Compound & Symmetry & Theory & Volume [Å³ per atom] \\
\hline
Si$_{5}$C & No. 119 & DFT-PBEsol & 16.4 \\